Simulation summary

Ce1 H2 Ho1 I4 (P6̄m2); r2SCAN+rVV10; local magnetic moment on Ce excluding the Ho 4f moments: 0.93 Bohr magnetons